1. amorphous Ga-Zn oxide (Ga:Zn = 1:1), Zn atom (bonded to 6 O; 3.82 Å from the defect) at an O vacancy holding one H (charge +1; as H on metal; the missing O was bonded to 2 Ga and 2 Zn; nearest metals Ga at 1.8 Å, Ga at 2.1 Å, Zn at 2.4 Å, Zn at 2.4 Å and Zn at 3.5 Å): LAK on r2SCAN geometries (remark: such values missed their lab check; a learned potential made the glass) ⁶⁷Zn quadrupole coupling constant (C_Q) 15.4 MHz
2. amorphous indium zinc oxide with an atomic In:Zn ratio of 1:2, Zn atom (bonded to 4 O; 3.64 Å from the defect) at an O vacancy holding two H (charge 0; as two H on metals; the missing O was bonded to 2 In and 2 Zn; nearest metals In at 2.1 Å, Zn at 2.2 Å, Zn at 2.4 Å, In at 2.8 Å and Zn at 3.0 Å): r²SCAN (remark: such values missed their lab check; a learned potential made the glass; includes a lasting rearrangement of the glass; the sign means little, as η is near 1) ⁶⁷Zn quadrupole coupling constant (C_Q) 12.1 MHz, ηQ 0.99
3. amorphous In-Zn oxide (In:Zn = 1:5), Zn atom (bonded to 4 O; 3.36 Å from the defect) at interstitial H (charge -1; as H on metal; nearest metals Zn at 1.7 Å, Zn at 1.7 Å, Zn at 1.9 Å, Zn at 3.1 Å and Zn at 3.2 Å): r²SCAN (remark: such values missed their lab check; a learned potential made the glass; usually not the lowest form at this charge) ⁶⁷Zn quadrupole coupling constant (C_Q) 32.4 MHz, ηQ 0.37
4. amorphous indium zinc oxide with an atomic In:Zn ratio of 1:3, Zn atom (bonded to 4 O; 3.30 Å from the defect) at an O vacancy (charge +2; the missing O was bonded to 1 In and 3 Zn; nearest metals Zn at 2.2 Å, Zn at 2.4 Å, Zn at 2.4 Å, In at 2.6 Å and Zn at 3.1 Å): HSE06 on r2SCAN geometries (remark: such values missed their lab check; a learned potential made the glass) ⁶⁷Zn quadrupole coupling constant (C_Q) -16.1 MHz
5. amorphous gallium zinc oxide with an atomic Ga:Zn ratio of 1:5, Zn atom (with a share of the trapped electrons; neighbours O at 2.02, 2.03 and 2.24 Å; nearest metal Zn at 2.45 Å; 3.75 Å from the defect) at interstitial H (charge -1; as a hydroxyl; nearest metals Ga at 2.4 Å, Zn at 2.6 Å, Zn at 2.7 Å, Zn at 2.8 Å and Zn at 2.8 Å): LAK on r2SCAN geometries (remark: such values missed their lab check; a learned potential made the glass; metals trap two of the electrons, and in HSE06 such forms are almost never as stable as charge +1; includes a lasting rearrangement of the glass) ⁶⁷Zn quadrupole coupling constant (C_Q) 22.0 MHz, ηQ 0.55
6. amorphous 1:3:6 indium-gallium-zinc oxide, Zn atom (bonded to 3 O; 3.41 Å from the defect) at an O vacancy (charge +2; the missing O was bonded to 1 In and 3 Zn; nearest metals Zn at 2.0 Å, Zn at 2.0 Å, In at 2.4 Å, Zn at 2.5 Å and Zn at 2.9 Å): LAK on r2SCAN geometries (remark: such values missed their lab check; a learned potential made the glass) ⁶⁷Zn quadrupole coupling constant (C_Q) 57.2 MHz
7. amorphous gallium zinc oxide with an atomic Ga:Zn ratio of 2:1, Zn atom (bonded to 4 O; 3.00 Å from the defect) at interstitial H (charge -1; as H on metal; nearest metals Ga at 1.6 Å, Ga at 2.7 Å, Zn at 3.0 Å, Zn at 3.0 Å and Ga at 3.1 Å): HSE06 on r2SCAN geometries (remark: such values missed their lab check; a learned potential made the glass; usually not the lowest form at this charge) ⁶⁷Zn quadrupole coupling constant (C_Q) 13.5 MHz
8. amorphous gallium zinc oxide with an atomic Ga:Zn ratio of 1:2, Zn atom (bonded to 4 O; 3.97 Å from the defect) at an O vacancy holding two H (charge +2; as one H on metal and a hydroxyl; the missing O was bonded to 4 Zn; nearest metals Zn at 1.8 Å, Zn at 1.9 Å, Zn at 2.1 Å, Zn at 2.4 Å and Zn at 3.4 Å): LAK on r2SCAN geometries (remark: such values missed their lab check; a learned potential made the glass) ⁶⁷Zn quadrupole coupling constant (C_Q) 35.8 MHz